Calculated properties

| Compound | System | Method | Remark | Result |
|---|---|---|---|---|
| pristine Ru(0001) | ordered monolayer of the alkyne C12H5F17 (R-C≡CH → RCC* + ½ H2, R = 1H,1H,2H,2H-perfluorodecyl), 3.17 molecules per nm², 2 per cell | rev-vdW-DF2 | - | number of gauche bonds in the tails 0 per cell; mean number of bonds to the surface 6 per molecule; mean bond length from the molecule's C to the surface's Ru 2.16 Å |
| bare Pt(111) | ordered monolayer of the sulfonic acid C18H38O3S (R-SO3H → RSO3* + ½ H2, R = octadecyl), 4.28 molecules per nm², 2 per cell | rev-vdW-DF2 | includes a rearrangement of the surface | number of gauche bonds in the tails 0 per cell; mean number of bonds to the surface 2.5 per molecule; mean bond length from the molecule's O to the surface's Pt 2.23 Å |
| bare tetragonal W2N(001), of the β-Mo2N type | ordered monolayer of the amine C4H11N (R-NH2 → RNH2*, R = butyl), 5.46 molecules per nm², 1 per cell | rev-vdW-DF2 | - | number of gauche bonds in the tails 0 per cell; mean number of bonds to the surface 1 per molecule; bond length from the molecule's N to the surface's W 2.26 Å |
| bare Rh(111) | ordered monolayer of the thiol C11H22S (R-SH → RS* + ½ H2, R = undec-10-enyl), 4.02 molecules per nm², 1 per cell | rev-vdW-DF2 | - | number of gauche bonds in the tails 0 per cell; mean number of bonds to the surface 3 per molecule; mean bond length from the molecule's S to the surface's Rh 2.51 Å |
| pristine Al(111) | ordered monolayer of the thiol C11H24S (R-SH → RS* + ½ H2, R = undecyl), 3.63 molecules per nm², 1 per cell | rev-vdW-DF2 | - | number of gauche bonds in the tails 0 per cell; mean number of bonds to the surface 2 per molecule; mean bond length from the molecule's S to the surface's Al 2.45 Å |
| bare GaN(10-10) | ordered monolayer of the carboxylic acid C19H38O2 (R-COOH → RCOO* + H*, R = octadecyl, H* on a surface anion), 2.43 molecules per nm², 2 per cell | rev-vdW-DF2 | - | number of gauche bonds in the tails 0 per cell; mean number of bonds to the surface 2 per molecule; mean bond length from the molecule's O to the surface's Ga 2.00 Å |
| bare TiC(100) | ordered monolayer of the amine C4H11N (R-NH2 → RNH2*, R = butyl), 5.36 molecules per nm², 1 per cell | rev-vdW-DF2 | - | number of gauche bonds in the tails 0 per cell; mean number of bonds to the surface 1 per molecule; bond length from the molecule's N to the surface's Ti 2.36 Å |
| bare Mo(110) | ordered monolayer of the carboxylic acid C12H22O2 (R-COOH → RCOO* + ½ H2, R = undec-10-enyl), 3.58 molecules per nm², 1 per cell | rev-vdW-DF2 | a carboxylate has bent over, and binds through its carbon too | number of gauche bonds in the tails 0 per cell; mean number of bonds to the surface 6 per molecule; mean bond length from the molecule's O to the surface's Mo 2.17 Å; mean bond length from the molecule's C to the surface's Mo 2.42 Å |